Simulation summary

Within r2SCAN+rVV10, a shorted capacitor of wurtzite Al0.67Sc0.33N (0001) between Ti-ended TiN(111) electrodes (8 cation planes thick, ordered alloy with zigzag chains of the rarer cation, rock-salt TiN strained to fit the film, single domain, with Mg in place of all the outermost cations at its top interface, polarized toward the top interface, at the interface that the polarization points away from) (remark: not checked against measurements; the electrode is strained by up to 5.6%; an interface reacted) is found to have a vertical distance between the outermost film cations and the electrode's surface plane of 2.46 angstrom, an electrode rumpling (first atomic layer) of 0.08 angstrom, an areal Bader charge density of the nearer half of the electrode of 5.87 e/nm², a mean QTAIM charge of the outermost N atoms in the film of -2.19 e and a height of the film's outermost N atom relative to its last cation plane of 0.85 angstrom.
Within r2SCAN+rVV10, a short-circuited Pt(001)/BaTiO3(001)/Pt(001) capacitor with a tetragonal P4mm film (17 cation planes thick, ending in BaO, at -3% biaxial strain, fcc Pt strained to fit the film, abrupt single-domain model, at the interface that the polarization points toward) (remark: not checked against measurements) is found to have a vertical distance between the outermost film cations and the electrode's surface plane of 3.09 angstrom, an electrode rumpling (first atomic layer) of 0.03 angstrom, an areal Bader charge density of the nearer half of the electrode of -2.44 e/nm², a mean QTAIM charge of the outermost O atoms in the film of -1.25 e and a height of the film's outermost O atom relative to its last cation plane of -0.34 angstrom.